{"formula": "V2NiCoSb4", "sg": "#164", "xc": "r2SCAN", "formation energy [eV per atom]": -0.02}
{"formula": "TaVNi2O6", "sg": "#146", "xc": "HSE12", "calculated band gap [eV]": 3.90}